Task: estimate the GGA-PBEsol result for YMoN3 (Ama2) (remark: doubtful).
Answer: electron band mass 0.65 m₀